When MgCuZn2Se4 (magnesium copper zinc selenide) [I-42m] is calculated with PBEsol (remark: without LO-TO splitting), the highest-frequency Γ mode without LO–TO splitting is 278 cm⁻¹.

We ran HSE06 on MgBeZn2S4 (magnesium beryllium zinc sulfide) [P3m1] and found that its frequency of the lowest Γ-point optical mode (negative values denote imaginary frequencies) is 59.02 cm⁻¹.

When SrNi2As2 (strontium nickel arsenide) [I4/mmm] ((100) in-plane biaxial strain of +1.5%) is calculated with MACE-MPA-0 (machine-learned potential), the E(ε) − E(0) is 3.183 meV/atom and the mean biaxial stress (tension positive) is 1.829 GPa.

When RaAsH [R3m] is calculated with PBEsol, the volume is 27.3 Å3/atom.

We ran LDA+SOC on NaLi2P (sodium lithium phosphide) [R3m] (remark: doubtful) and found that its directional harmonic mean hole mass ⟨1/mh*⟩⁻¹ is 0.384 m0.

When TaAl2 intermetallic [P4/mmm] is calculated with TPSS, the density of states within about 0.4 eV of the Fermi energy is 0.645 states/eV per atom.

We ran PBEsol on Mg3Zn3SeTe5 [P3m1] and found that its volume is 29.5 Å3/atom.

When BaNiSe3 (barium nickel selenide) [P63/mmc] is calculated with TASK, the density of states within about 0.2 eV of the Fermi energy is 0.607 states/eV per atom.

When SnB2Se4 [I422] is calculated with PBEsol, the volume is 20.8 Å3/atom.

We ran SevenNet-l3i5 (machine-learned potential) on ZrNb5N6 (zirconium niobium nitride) [R32] and found that its enthalpy of formation is -1.16 eV atom⁻¹.

We ran SevenNet-0 (machine-learned potential) on MgCd2ZnS4 (magnesium cadmium zinc sulfide) [Pm] (remark: without LO-TO splitting) and found that its highest-frequency Γ mode without LO–TO splitting is 305 cm⁻¹.

When ZrAuIn intermetallic [F-43m] is calculated with PBEsol, the volume is 22.1 Å3/atom.